DFT results

1. triclinic Rb3KThSe4 in #1: HSE06 hybrid DFT average distance d_avg from Rb to the 4 nearest atoms 3.363 Å